Simulation summary

adsorbed molybdenum cluster of 2 atoms on clean monoclinic HfO2(-111), minimum-energy configuration found, non-reacted with the surface
functional: rev-vdW-DF2
remark: the same calculation in r2SCAN+rVV10 missed its lab check; rests on an intact structure that is metastable against reacting with the surface
energy gain per atom on clustering of isolated adatoms (positive if clustering is favorable): 2.13 eV
dissociation energy for loss of one atom as an isolated adatom: 4.25 eV

a 5-atom Ag cluster on bare TaC(100), lowest form found, unreacted with the surface
functional: r²SCAN+rVV10
remark: this method missed its lab check
energy gain per atom on clustering of isolated adatoms (positive if clustering is favorable): 0.64 eV
dissociation energy for loss of one atom as an isolated adatom: 0.76 eV
formation energy per atom with respect to bulk metal: 0.71 eV
cluster binding energy per atom with respect to atoms in vacuum (> 0 if bound): 2.46 eV
E_frag (3 + 2 atoms, fragments adsorbed): 1.37 eV

Mo_2 cluster on TiN(111) with NH at 100% of the next-layer N sites, minimum-energy configuration found, non-reacted with the surface
functional: RPBE
remark: the same calculation in r2SCAN+rVV10 missed its lab check; rests on an intact structure that is metastable against reacting with the surface; an idealized termination
energy gain per atom on clustering of isolated adatoms (positive if clustering is favorable): 0.17 eV
dissociation energy for loss of one atom as an isolated adatom: 0.34 eV
formation energy per atom with respect to bulk metal: 3.02 eV
cluster binding energy per atom with respect to atoms in vacuum (> 0 if bound): 2.63 eV

a 6-atom Sb cluster on α-cristobalite SiO2(101) with 4.9 F per nm², lowest form found, unreacted with the surface
functional: PBEsol
remark: the same calculation in r2SCAN+rVV10 missed its lab check
energy gain per atom on clustering of isolated adatoms (positive if clustering is favorable): 2.57 eV
dissociation energy for loss of one atom as an isolated adatom: 3.14 eV
cluster binding energy per atom with respect to atoms in vacuum (> 0 if bound): 2.59 eV
E_frag (4 + 2 atoms, fragments adsorbed): 1.45 eV
E_frag (3 + 3 atoms, fragments adsorbed): 3.19 eV

cluster of 6 Al atoms on adsorbate-free Si(100) in the p(2×2) buckled-dimer reconstruction, minimum-energy configuration found, non-reacted with the surface
functional: rev-vdW-DF2
remark: the same calculation in r2SCAN+rVV10 missed its lab check; the flat form isn't level
energy gain per atom on clustering of isolated adatoms (positive if clustering is favorable): 0.48 eV
dissociation energy for loss of one atom as an isolated adatom: 0.03 eV
formation energy per atom with respect to bulk metal: -0.08 eV
cluster binding energy per atom with respect to atoms in vacuum (> 0 if bound): 3.42 eV
E_frag (4 + 2 atoms, fragments adsorbed): 0.28 eV
E_frag (3 + 3 atoms, fragments adsorbed): -0.31 eV

cluster of 5 Mo atoms on Ti(0001), minimum-energy configuration found, non-reacted with the surface
functional: r²SCAN+rVV10
remark: this method missed its lab check; the slab's magnetism may be an artefact
energy gain per atom on clustering of isolated adatoms (positive if clustering is favorable): 0.79 eV
formation energy per atom with respect to bulk metal: 1.15 eV
cluster binding energy per atom with respect to atoms in vacuum (> 0 if bound): 4.84 eV

AlN(10-10)-supported Mn_2 cluster (bare support), minimum-energy configuration found, non-reacted with the surface
functional: HSE06+D3(BJ)//r²SCAN+rVV10
remark: the same calculation in r2SCAN+rVV10 missed its lab check
energy gain per atom on clustering of isolated adatoms (positive if clustering is favorable): 0.19 eV
dissociation energy for loss of one atom as an isolated adatom: 0.39 eV
cluster binding energy per atom with respect to atoms in vacuum (> 0 if bound): 2.27 eV

cluster of 2 Ir atoms on Ru(0001), minimum-energy configuration found, non-reacted with the surface
functional: RPBE
remark: the same calculation in r2SCAN+rVV10 missed its lab check
energy gain per atom on clustering of isolated adatoms (positive if clustering is favorable): 0.16 eV
dissociation energy for loss of one atom as an isolated adatom: 0.31 eV
formation energy per atom with respect to bulk metal: 0.95 eV
cluster binding energy per atom with respect to atoms in vacuum (> 0 if bound): 5.58 eV